Computed values

Mo3S4Te2, sheet, -1.6% uniaxial strain along a shortest lattice vector by PBEsol => calculated band-gap energy 1.42 eV
strontium pyrotantalate (Fd-3m), lattice parameters set to Ca2Ta2O7 values by revPBE => calculated band-gap energy 1.53 eV; vs measured: unstrained Sr2Ta2O7 (Cmcm): band gap 4.6 eV (powder)
Ba1 O6 Pt2 Sr1 (P-6m2) by HSE03 => calculated band-gap energy 3.09 eV
Al2 O6 Sr1 Ti1 (R32) by PBEsol => calculated band-gap energy 1.91 eV
wurtzite CuCl (P63mc), +1% biaxial strain in the (0001) plane, other dimensions held by PBEsol => calculated band-gap energy 0.39 eV; vs measured: unstrained CuCl (F-43m): band gap 3.31 eV
ZrCl4 (P2/c) by optB88-vdW => calculated band-gap energy 3.29 eV
wurtzite magnesium telluride (P6_3mc) by r²SCAN+rVV10 => calculated band-gap energy 3.14 eV; vs measured: band gap 3.49 eV (β, wurtzite, direct)
Ge1 O6 Zr2 (Immm), at a pressure of 4 GPa by r2SCAN => calculated band-gap energy 1.31 eV
Cd2 Cl6 Zn1 (P-3m1), +3% uniaxial deformation along [11-20] by PBE+D3(BJ) => calculated band-gap energy 3.52 eV
Nb3 Se6 Ta1 (Pm), under biaxial strain of -1% in the (001) plane by PBEsol => calculated band-gap energy 0.00 eV
aluminum thiophosphate (I222) by GLLB-SC => calculated band-gap energy 4.38 eV
zinc aluminum selenide, 2D sheet by SCAN => calculated band-gap energy 1.59 eV